Task: estimate the RPBE result for the tetragonal Tb5Pd2Sb(001) surface [I4/mcm, tetragonal].
Answer: adsorption energy of H by RPBE -0.75 eV

Task: estimate the RPBE result for the (40-1) surface of SrCu2Sn2 [C2/m].
Answer: adsorption energy of H by RPBE 0.23 eV, adsorption energy of O by RPBE -0.47 eV and adsorption energy of H less that of O by RPBE 0.70 eV

Task: estimate the RPBE result for the trigonal Nd3P2Te(10-12) surface [P-3m1, trigonal].
Answer: adsorption energy of H by RPBE 0.506 eV, adsorption energy of CO by RPBE -0.41 eV and adsorption energy of H less that of CO by RPBE 0.91 eV

Q: What does RPBE give for the monoclinic Al2Ti7O15(001) surface [C2/m, monoclinic]?
A: The adsorption energy of H by RPBE is -0.447 eV.

Task: estimate the RPBE result for the (001) surface of Zr5Co4Ni [P4/mmm].
Answer: adsorption energy of H by RPBE -0.71 eV, adsorption energy of OH by RPBE -1.85 eV and adsorption energy of H less that of OH by RPBE 1.13 eV

Q: What does RPBE give for the stannite-type Cu2FeGeSe4(102) surface (slab: large)?
A: The adsorption energy of H by RPBE is 0.378 eV.

Q: What does RPBE give for the (110) surface of Ca2CoRu3B4 [C2] (slab: large)?
A: The adsorption energy of H by RPBE is -0.79 eV, the adsorption energy of CO by RPBE is -2.336 eV and the adsorption energy of H less that of CO by RPBE is 1.54 eV.

Q: What does RPBE give for the (101) surface of L10 PtZn [P4/mmm] (slab: large)?
A: The adsorption energy of H by RPBE is -0.28 eV, the adsorption energy of S by RPBE is -0.899 eV and the adsorption energy of H less that of S by RPBE is 0.62 eV.

Task: estimate the RPBE result for the (111) surface of GdRu2B2 [Fddd].
Answer: adsorption energy of H by RPBE -0.76 eV, adsorption energy of CO by RPBE -2.255 eV and adsorption energy of H less that of CO by RPBE 1.50 eV

Q: What does RPBE give for monoclinic YHf5N6 [C2/m, monoclinic]?
A: The adsorption energy of H by RPBE is -0.47 eV, the adsorption energy of S by RPBE is -2.06 eV and the adsorption energy of H less that of S by RPBE is 1.59 eV.

Task: estimate the RPBE result for the hexagonal Ni3InGa2(0001) surface [P6/mmm, hexagonal].
Answer: adsorption energy of H by RPBE -0.54 eV, adsorption energy of S by RPBE -1.32 eV and adsorption energy of H less that of S by RPBE 0.78 eV

Task: estimate the RPBE result for the tetragonal Ti3Ag2(001) surface [I4/mmm, tetragonal] (remark: relaxed again to a c axis 9% longer than its try's).
Answer: adsorption energy of H by RPBE 0.15 eV, adsorption energy of OH by RPBE 0.076 eV and adsorption energy of H less that of OH by RPBE 0.07 eV

Q: What does RPBE give for monoclinic Co4ZnGa11 [P2/m, monoclinic]?
A: The adsorption energy of H by RPBE is -0.28 eV.

Task: estimate the RPBE result for the tetragonal Mg2MnIr5B2(100) surface [P4/mbm, tetragonal].
Answer: adsorption energy of H by RPBE -0.85 eV, adsorption energy of N by RPBE -0.20 eV and adsorption energy of H less that of N by RPBE -0.65 eV

Task: estimate the RPBE result for the tetragonal Fe5Zn4(110) surface [I4/mmm, tetragonal].
Answer: adsorption energy of H by RPBE 0.17 eV, adsorption energy of S by RPBE -1.52 eV and adsorption energy of H less that of S by RPBE 1.70 eV

Q: What does RPBE give for the hexagonal CoRu3(0001) surface [P-6m2, hexagonal]?
A: The adsorption energy of H by RPBE is -0.47 eV, the adsorption energy of S by RPBE is -2.13 eV and the adsorption energy of H less that of S by RPBE is 1.66 eV.

Task: estimate the RPBE result for monoclinic Pd16B3 [C2/c, monoclinic].
Answer: adsorption energy of H by RPBE -0.39 eV

Task: estimate the RPBE result for the orthorhombic ZrIrSi(101) surface [Pnma, orthorhombic].
Answer: adsorption energy of H by RPBE -0.761 eV

Task: estimate the RPBE result for the tetragonal LaBiTe(001) surface [P4/nmm, tetragonal].
Answer: adsorption energy of H by RPBE 0.60 eV, adsorption energy of OH by RPBE 0.05 eV and adsorption energy of H less that of OH by RPBE 0.56 eV

Task: estimate the RPBE result for the (130) surface of ZrIrZn [Cmcm].
Answer: adsorption energy of H by RPBE -0.431 eV

Task: estimate the RPBE result for the hexagonal Sr5Ru19P12(10-10) surface [P-62m, hexagonal].
Answer: adsorption energy of H by RPBE -0.526 eV

Task: estimate the RPBE result for the monoclinic Ba2Ru3O8(100) surface [C2/m, monoclinic].
Answer: adsorption energy of H by RPBE -0.04 eV, adsorption energy of CH3 by RPBE 1.23 eV and adsorption energy of H less that of CH3 by RPBE -1.27 eV

Q: What does RPBE give for the tetragonal UNiGa5(112) surface [P4/mmm, tetragonal]?
A: The adsorption energy of H by RPBE is 0.036 eV, the adsorption energy of CO by RPBE is -0.90 eV and the adsorption energy of H less that of CO by RPBE is 0.94 eV.

Q: What does RPBE give for Li2SrMg10 [Fmmm]?
A: The adsorption energy of H by RPBE is -0.26 eV.

Task: estimate the RPBE result for the cubic ordered Mg0.5Zn0.5Ag(110) surface [Fm-3m, cubic] (remark: relaxed again to a volume 8% larger than its try's).
Answer: adsorption energy of H by RPBE 0.21 eV, adsorption energy of CH3 by RPBE 1.32 eV and adsorption energy of H less that of CH3 by RPBE -1.12 eV

Task: estimate the RPBE result for tetragonal BaMg6Ga2 [P4/mmm, tetragonal].
Answer: adsorption energy of H by RPBE -0.09 eV

Q: What does RPBE give for trigonal Zr2O [P312, trigonal] (remark: −0.84 eV on another face)?
A: The adsorption energy of H by RPBE is -1.103 eV.

Q: What does RPBE give for the (101) surface of ScCd15 [P4/mmm] (remark: relaxed again to a volume 11% larger than its try's)?
A: The adsorption energy of H by RPBE is -0.01 eV, the adsorption energy of O by RPBE is -1.04 eV and the adsorption energy of H less that of O by RPBE is 1.02 eV.

Q: What does RPBE give for tetragonal HfCuSiAs [P4/nmm, tetragonal]?
A: The adsorption energy of H by RPBE is -0.37 eV.

Q: What does RPBE give for the orthorhombic LaNiGe2(131) surface [Cmcm, orthorhombic]?
A: The adsorption energy of H by RPBE is -0.04 eV, the adsorption energy of CO by RPBE is -1.38 eV and the adsorption energy of H less that of CO by RPBE is 1.34 eV.

Q: What does RPBE give for the (100) surface of Ag2SiTe2Se [Imm2] (remark: relaxed again to a volume 9% larger than its try's)?
A: The adsorption energy of H by RPBE is -0.03 eV, the adsorption energy of OOH by RPBE is 3.001 eV and the adsorption energy of H less that of OOH by RPBE is -3.03 eV.

Task: estimate the RPBE result for the orthorhombic molybdenum digermanide(102) surface.
Answer: adsorption energy of H by RPBE -0.07 eV, adsorption energy of OH by RPBE -0.18 eV and adsorption energy of H less that of OH by RPBE 0.11 eV